formula & space group & functional & formation energy [eV/atom] \\
\hline
TaLuS$_4$ & P$\bar{4}$m2 & revPBE & -0.99 \\